compound	symmetry	theory	remark	energy relative to the composition-weighted average of Ge<sub>3</sub>Si<sub>7</sub>C<sub>2</sub> and Sn<sub>3</sub>Si<sub>7</sub>C<sub>2</sub> in their Cm forms [meV/atom]
ordered SnGe<sub>0.5</sub>Si<sub>3.5</sub>C	Cm, no. 8	PET-OMat-S (machine-learned potential)	doubtful: the cell and its end members may not have kept one structure	11.62